DFT results

| formula | symmetry | theory | remark | result |
|---|---|---|---|---|
| CaAgSn3 | Cm | DFT (r2SCAN) | - | spectral extent of optical hyperbolicity 1.12 eV; mean imaginary part of the interband dielectric function from 800 to 2500 nm 26 |
| HfNbAg | P4/nmm | DFT (r2SCAN) | - | density of states at the Fermi energy including spin-orbit interaction 0.79 per eV per atom |
| Hf3TaRu4 | P4/mmm | DFT (r2SCAN) | metallic, and in good metals electrons carry most of the heat | bulk-to-shear modulus ratio 2.34; longitudinal sound velocity 4.98 km/s; sound velocity v_T (shear mode) 2.60 km/s; mean sound velocity v_m 2.91 km/s; Debye temperature 340 K; minimum phonon thermal conductivity 0.87 W/(m K) |
| K2C6O4Br2·2H2O | P2_1/c | r2SCAN+rVV10 | - | principal EFG component V_zz at the K site 1.54 ×10²¹ V/m²; (V_xx − V_yy)/V_zz at the K site 0.67; magnitude of C_Q(K) 2.24 MHz; K NQR frequency ν_NQR (highest line) 1.20 MHz; principal EFG component V_zz at the Br site 73.9 ×10²¹ V/m²; (V_xx − V_yy)/V_zz at the Br site 0.06 |